First-principles data

The etch step (*N)2(*NH)Si(NH2) + H2O(g) → (*N)2(*NH)Si(OH) + NH3(g) (H2O replacing NH2) on amorphous Si3N4 with 4.3 NH2 and 4.3 NH per nm² (at the Si that starts bonded to N at 1.71, N at 1.71, N at 1.81 and N at 1.85 Å, whose 1.71 Å bond breaks, 1.16 nm² cell) was studied in rev-vdW-DF2//r²SCAN+rVV10 (remark: not checked against measurements; one patch of a glass that a learned potential made; one site of one small amorphous model; the surface is metastable, as it has a lower form), where its E_ads = E(surface + reactant) − E(surface) − E(reactant) equals -0.67 eV.